{"compound": "Rb3TlF4", "space_group": "No. 221", "method": "r2SCAN", "total magnetic moment per atom [μ_B/atom]": 0.00}
{"compound": "TlLaMo2O8", "space_group": "No. 126", "method": "r2SCAN", "total magnetic moment per atom [μ_B/atom]": 0.00}
{"compound": "NbTeSe", "space_group": "No. 12", "method": "vdW-DF3-opt2", "total magnetic moment per atom [μ_B/atom]": 0.00}
{"compound": "HfBe2", "space_group": "No. 191", "method": "r2SCAN", "total magnetic moment per atom [μ_B/atom]": 0.00}
{"compound": "KRuP", "space_group": "No. 129", "method": "r²SCAN+rVV10", "total magnetic moment per atom [μ_B/atom]": 0.00}
{"compound": "chalcopyrite-type zinc silicon phosphide", "method": "r²SCAN+rVV10", "total magnetic moment per atom [μ_B/atom]": 0.00}
{"compound": "Zr3Tc2Zn", "space_group": "No. 164", "method": "PBE", "total magnetic moment per atom [μ_B/atom]": 0.00}
{"compound": "CsAgZnTe2", "space_group": "No. 67", "method": "r²SCAN+rVV10", "total magnetic moment per atom [μ_B/atom]": 0.00}
{"compound": "LaVTcB6", "space_group": "No. 44", "method": "r2SCAN", "total magnetic moment per atom [μ_B/atom]": 0.00}
{"compound": "Na3O", "space_group": "No. 164", "method": "r²SCAN+rVV10", "total magnetic moment per atom [μ_B/atom]": 0.00}
{"compound": "NaHg2", "space_group": "No. 191", "method": "r2SCAN", "total magnetic moment per atom [μ_B/atom]": 0.00}
{"compound": "Ra2AuTl", "space_group": "No. 38", "method": "r2SCAN", "total magnetic moment per atom [μ_B/atom]": 0.00}
{"compound": "H4BIO4", "space_group": "No. 4", "method": "r²SCAN+D4", "total magnetic moment per atom [μ_B/atom]": 0.00}
{"compound": "yttrium scandate", "space_group": "No. 161", "method": "r2SCAN", "total magnetic moment per atom [μ_B/atom]": 0.00}
{"compound": "cesium triborate", "space_group": "No. 19", "method": "r2SCAN", "total magnetic moment per atom [μ_B/atom]": 0.00}
{"compound": "KAg(CN)2", "space_group": "No. 163", "method": "HSE06", "total magnetic moment per atom [μ_B/atom]": 0.00}
{"compound": "O3-lithium chromium oxide", "method": "HSE06", "total magnetic moment per atom [μ_B/atom]": 0.00}
{"compound": "Ac2Th2O6Te", "space_group": "Cmcm", "method": "r2SCAN", "total magnetic moment per atom [μ_B/atom]": 0.00}
{"compound": "rhombohedral cesium lead fluoride", "method": "rev-vdW-DF2", "total magnetic moment per atom [μ_B/atom]": 0.00}
{"compound": "YNi3Be2", "space_group": "Cmmm", "method": "r²SCAN+rVV10", "total magnetic moment per atom [μ_B/atom]": 0.00}
{"compound": "WCrCo2B2", "space_group": "No. 31", "method": "r2SCAN", "total magnetic moment per atom [μ_B/atom]": 0.00}
{"compound": "nickel chromate", "space_group": "No. 63", "method": "r²SCAN+rVV10", "total magnetic moment per atom [μ_B/atom]": 0.00}
{"compound": "AgTaO3", "space_group": "P4/mbm", "method": "r2SCAN", "total magnetic moment per atom [μ_B/atom]": 0.00}
{"compound": "neodymium niobate", "space_group": "No. 14", "method": "r2SCAN", "remark": "4f moments left out", "total magnetic moment per atom [μ_B/atom]": 0.00}
{"compound": "Ca3Cu2O5", "space_group": "Immm", "method": "rev-vdW-DF2", "total magnetic moment per atom [μ_B/atom]": 0.00}
{"compound": "defect chalcopyrite ZnGa2S4", "space_group": "I-4", "method": "r²SCAN+rVV10", "total magnetic moment per atom [μ_B/atom]": 0.00}
{"compound": "Ba2NF", "space_group": "No. 59", "method": "r2SCAN", "total magnetic moment per atom [μ_B/atom]": 0.00}
{"compound": "Lu2NiIr", "space_group": "No. 225", "method": "r2SCAN", "total magnetic moment per atom [μ_B/atom]": 0.00}
{"compound": "YAlSi", "space_group": "No. 109", "method": "r2SCAN", "total magnetic moment per atom [μ_B/atom]": 0.00}
{"compound": "YZr2As3", "space_group": "No. 164", "method": "r²SCAN+rVV10", "total magnetic moment per atom [μ_B/atom]": 0.00}
{"compound": "bismuth bromide", "space_group": "No. 63", "method": "HSE06+D3", "total magnetic moment per atom [μ_B/atom]": 0.00}
{"compound": "Ba2MnZnSb2F2", "space_group": "P-4m2", "method": "r2SCAN", "total magnetic moment per atom [μ_B/atom]": 0.00}